{"compound": "MoReS2Te2", "space_group": "Cm", "method": "PET-OMat-S (machine-learned potential)", "remark": "doubtful: it includes the strain energy of another functional's geometry", "E_form [eV atom⁻¹]": -0.35}
{"compound": "FeIr2Pd", "space_group": "R3m", "method": "HSE06", "remark": "doubtful: it includes the strain energy of another functional's geometry", "E_form [eV atom⁻¹]": 0.03}
{"compound": "ZnBi2O6", "space_group": "P-31m", "method": "MACE-MPA-0 (machine-learned potential)", "E_form [eV atom⁻¹]": -0.99}
{"compound": "ordered CaTa0.5Nb1.5Ru3", "space_group": "I4mm", "method": "GGA-PBEsol", "E_form [eV atom⁻¹]": -0.19}
{"compound": "Na2AgCl3", "space_group": "Immm", "method": "PBEsol+D3(BJ)", "remark": "doubtful: it includes the strain energy of another functional's geometry", "E_form [eV atom⁻¹]": -1.55}
{"compound": "ordered Hf0.5Zr0.5Se3", "space_group": "P-1", "method": "rev-vdW-DF2", "remark": "doubtful: it includes the strain energy of another functional's geometry", "E_form [eV atom⁻¹]": -1.05}
{"compound": "KGaPH", "space_group": "P3m1", "method": "HSE06", "E_form [eV atom⁻¹]": -0.45}
{"compound": "Ti3In2", "space_group": "R-3m", "method": "GGA-PBEsol", "E_form [eV atom⁻¹]": -0.14}
{"compound": "Na2LaSbTeS3", "space_group": "Pm", "method": "GGA-PBEsol", "E_form [eV atom⁻¹]": -1.18}
{"compound": "TiAu2", "space_group": "I4/mmm", "method": "r2SCAN+D3(BJ)-ATM", "E_form [eV atom⁻¹]": -0.48}
{"compound": "AuCuSn2", "space_group": "R-3", "method": "GGA-PBEsol", "E_form [eV atom⁻¹]": -0.13}
{"compound": "RuBiAs", "space_group": "P21/c", "method": "SevenNet-0 (machine-learned potential)", "E_form [eV atom⁻¹]": -0.22}
{"compound": "Hf2TaSe6", "space_group": "R-3", "method": "PET-OMAD-S (machine-learned potential)", "remark": "doubtful: it includes the strain energy of another functional's geometry", "E_form [eV atom⁻¹]": -1.13}
{"compound": "LaPd2Ga", "space_group": "R-3m", "method": "TM", "remark": "doubtful: it includes the strain energy of another functional's geometry", "E_form [eV atom⁻¹]": -0.78}
{"compound": "BiNO4", "space_group": "Aem2", "system": "nanosheet, number of layers: 1", "method": "r2SCAN+D3(BJ)", "E_form [eV atom⁻¹]": -0.72}
{"compound": "ordered ZnS0.4Se0.2Te0.4", "space_group": "R3m", "method": "LDA", "remark": "doubtful: it includes the strain energy of another functional's geometry", "E_form [eV atom⁻¹]": -0.60}
{"compound": "PbSn3Te2Se2", "space_group": "Cmmm", "method": "PET-OMAD-S (machine-learned potential)", "E_form [eV atom⁻¹]": -0.35}
{"compound": "Pt3Si", "space_group": "Pnma", "method": "r2SCAN+SOC", "remark": "doubtful: it includes the strain energy of another functional's geometry", "E_form [eV atom⁻¹]": -0.48, "experimental value": "Pt3Si (phase not stated): formation enthalpy = -211 kJ/mol (298 K)"}
{"compound": "FeCo5Pt6", "space_group": "P4/mmm", "method": "MACE-MPA-0 (machine-learned potential)", "E_form [eV atom⁻¹]": -0.11}
{"compound": "Be2CdSe3", "space_group": "Fdd2", "method": "GGA-PBEsol", "E_form [eV atom⁻¹]": -0.67}
{"compound": "Y3Pt2Ni", "space_group": "P21/m", "method": "GGA-PBEsol", "E_form [eV atom⁻¹]": -0.96}
{"compound": "ordered Cd0.6Zn0.3Hg0.1Se0.2Te0.8", "space_group": "Pm", "method": "PET-MAD-S 1.6 (machine-learned potential)", "E_form [eV atom⁻¹]": -0.57}
{"compound": "Zr2Se3Te", "space_group": "Cc", "method": "LDA", "remark": "doubtful: it includes the strain energy of another functional's geometry", "E_form [eV atom⁻¹]": -1.25}
{"compound": "PrAlGe", "space_group": "I41md", "method": "r²SCAN", "E_form [eV atom⁻¹]": -0.85}